DFT results

## −1%-strained GaSb with one Tl atom knocked off its site
PBEsol with the dimer method results
recombination barrier: 0.713 eV

## +0.7%-strained InAs with one In atom knocked off its site
PBEsol with the dimer method results
recombination barrier: 0.435 eV